First-principles data

[PBE] LuSeCl (space group P21/c, no. 14): net magnetic moment = 0.00 μB per atom
[PBE] Mo2EuSi2B4 (space group Immm, no. 71): net magnetic moment = 0.70 μB per atom
[PBE] Rh6MgP4 (space group P-6m2, no. 187): net magnetic moment = 0.00 μB per atom
[r2SCAN] TbHf3Ni4 (space group Pmm2) (remark: 4f moments left out): net magnetic moment = 0.00 μB per atom
[r2SCAN] InCd4Sm (space group F-43m, no. 216) (remark: 4f moments left out): net magnetic moment = 0.00 μB per atom
[r²SCAN+U] WNiSrO6 (space group P312, no. 149): net magnetic moment = 0.00 μB per atom
[PBE] CoFeSi (space group Pnma, no. 62): net magnetic moment = 0.79 μB per atom
[r²SCAN+rVV10] MnO(OH) (space group Pna21): net magnetic moment = 1.00 μB per atom